1. Sc2GaAlO6 in Cm: DFT-PBEsol mean radius of the first coordination shell around the scandium site 2.108 Å